First-principles data

amorphous InGaZnO4 of low density (5.24 g/cm³), O atom (bonded to 1 In, 1 Ga and 1 Zn; 3.96 Å from the defect) at an O vacancy holding one H (charge +1; as H on metal; the missing O was bonded to 1 In, 1 Ga and 1 Zn; nearest metals Zn at 1.8 Å, In at 2.0 Å, Ga at 2.8 Å, Zn at 3.0 Å and Zn at 3.3 Å) by LAK on r2SCAN geometries (remark: such values missed their lab check; a learned potential made the glass; the structure isn't a minimum in HSE06) → quadrupole coupling C_Q of ¹⁷O 3.49 MHz